Calculations on a Cl atom (bonded to Al; accepting an H bond from O; one of 2 alike) of intact adsorbed AlCl3 on am-HfO2 with a surface OH concentration of 6.7 per nm² (coverage 0.84 per nm²) with r2SCAN+rVV10 (remark: one small patch, and a learned potential made the glass; a bond of the surface opens) yield a bonded Cl–Al distance of 2.13 Å, a H···A hydrogen-bond length (accepted from O) of 2.29 Å and a height h above the top non-H atom of the adsorbate-free slab of 1.4 Å.
With r2SCAN+rVV10, we obtain for a Cl atom (bonded to Al; accepting 2 H bonds from N) of intact adsorbed AlMe2Cl on Si3N4(0001) (β phase, NH2: 6.0 nm⁻², NH: 6.0 nm⁻²) (coverage 0.67 per nm²) a bonded Cl–Al distance of 2.19 Å, a shortest HB length r_HB (H to acceptor, accepted from N–H) of 2.42 Å and a height h above the top non-H atom of the adsorbate-free slab of 2.4 Å.